{"formula": "LaAu4 (001) surface", "sg": "I4/mmm", "xc": "r2SCAN meta-GGA", "workfunction [eV]": 3.77}